Computed values

Compound & Space group & observed & Method & Remark & ΔE_f [eV per atom] \\
\hline
FeOI & P2/c, monoclinic & - & vdW-DF-C09 & doubtful: it includes the strain energy of another functional's geometry & -1.14 \\
La₂ZnPtO₆ & R3̄, rhombohedral & - & PBEsol & - & -2.28 \\
ZnGa₂SiO₆ & P6̄m2, hexagonal & - & SevenNet-0 (machine-learned potential) & doubtful: it includes the strain energy of another functional's geometry & -1.79 \\
FeCoNi₂B₄ & Pm, monoclinic & - & PET-OMat-S (machine-learned potential) & - & -0.31 \\
chalcopyrite CdSiAs₂ & I4̄2d, tetragonal & formation enthalpy -74.5 kJ/mol & LDA & - & -0.10 \\
Na2BrI & Imma & - & r2SCAN & - & -1.74 \\
1T-TiSe₂ & - & - & LDA & doubtful: it includes the strain energy of another functional's geometry & -1.13 \\
Nb₄VCo₅ & P4/mmm, tetragonal & - & RPA@r²SCAN & - & -0.03 \\